First-principles data

- AlCSc2Y (space group P4/mmm, no. 123), neutral Al self-interstitial (Al(i)), 30-atom cell, chemical potentials of the pure elements: HSE06 hybrid DFT (remark: doubtful: it includes the strain energy of another functional's geometry) formation energy 1.5 eV
- orthorhombic Cd2O4Sn, Co replacing Cd (Co(Cd)), substitution level 1/8: DFT (PBEsol) calculated E_LUMO − E_HOMO 0.000 eV
- AuSrZn3 (space group I4mm, no. 107), neutral vacant Sr site (Va(Sr)), 25-atom cell, chemical potentials of the pure elements: HSE06 hybrid DFT (remark: doubtful: it includes the strain energy of another functional's geometry) formation energy 2.9 eV
- Ti4Zr2CoRh5 (space group I4/mmm): MACE-MPA-0 (machine-learned potential) atomic volume 16 Å3/atom
- ClF2GeK (space group P21/m, no. 11), (010)-oriented surface, 8.8 Å thick film: HISS ionization potential (IP) 7.1 eV
- Sr2Pd3AlSi4 (space group P-4m2), neutral Al interstitial, 30-atom cell: r2SCAN+SOC N(E) within ~0.4 eV of EF 0.316 states/eV per atom
- Al8Hf3Sc (space group P3m1, no. 156): AM05 N(E) within ~0.4 eV of EF 0.420 states/eV per atom
- Sn4PtS10 (space group P-3m1), neutral Sn vacancy (site 1 of 2), 45-atom cell, from the pure elements: rVV10 (remark: doubtful) formation energy 5.0 eV
- Ir2Ni8Zn (space group C2/m, no. 12), Pt replacing Ir (Pt(Ir)), substitution level 1/6: HSE06 hybrid DFT N(E) within ~0.4 eV of EF 0.743 states/eV per atom
- BiCaIO2 (space group I4mm, no. 107), (100)-oriented surface, 4.0 Å thick film: HSE06 hybrid DFT calculated smallest valence-to-conduction band gap at the same k-point 3.424 eV
- Br2Cl4PdTl2 (space group I4/mmm, no. 139), (100)-oriented surface, 10.4 Å thick film: r2SCAN meta-GGA ionization potential (IP) 7.2 eV
- Sr2FeAsO6 (space group I4/m): r2SCAN meta-GGA (remark: not the ground state; doubtful) largest on-site spin moment 4.025 Bohr magnetons